| crystal | symmetry | case | theory | remark | result |
|---|---|---|---|---|---|
| Ta2Nb4C3 | P-3m1, no. 164 | +0.75% uniaxial strain parallel to [1-100] | PBE | - | lattice constant a 3.146 Å; cell length c 14.92 Å; density 10.04 g/cm3; average nearest-neighbour interatomic distance 2.195 Å; d_min(Ta–first shell) 2.193 Å; first-shell Ta bond distance (max.) 2.202 Å |
| lutetium orthoaluminate | P63/mmc, no. 194 | -1% (10-10) biaxial strain | PBE | - | calculated band-gap energy 3.60 eV |
| Mn2P2S3Se3 | Cm, no. 8 | -1.5% (001) biaxial strain | rev-vdW-DF2 | - | net magnetic moment μ 0.00 μ_B/atom |
| In4AlPAs4 | Cm, no. 8 | -2% (010) biaxial strain | PBEsol | - | E_strained − E_unstrained 7.910 meV/atom; mean in-plane normal stress in the tension-positive convention -2.394 GPa |
| GeSi2O6 | C2, no. 5 | +2.4% uniaxial strain parallel to [100] | HSE06 | - | calculated lowest direct bandgap 6.632 eV |
| GeP | - | sheet, -1% biaxial strain in its plane | PBE0@PBE | - | calculated band-gap energy 3.06 eV |
| BaNi2GaSi | I4mm, no. 107 | - | PBE | - | DOS within ~0.2 eV of E_F 0.502 states/eV per atom |
| Pd5SiSn | R3m | - | PBE | - | density 9.561 g/cm3; average nearest-neighbour interatomic distance 2.610 Å; lattice constant a 4.258 Å; cell length c 22.52 Å; ⟨d⟩ from the Si site to its 13 NNs 2.859 Å |
| In4AlAs2Sb3 | R3m, no. 160 | - | PBEsol | - | E_f -0.11 eV/atom |
| In3Ga2Sb5 | R3m, no. 160 | -2% (0001) biaxial strain | LDA | - | volume per atom 30.5 Å³/atom |
| PbSnTi2O6 | P4/mmm, no. 123 | - | PBE | - | E_f -2.21 eV/atom |
| In3Ga2AlP6 | P3m1, no. 156 | - | PBEsol | doubtful | low-frequency dielectric constant 12.8 |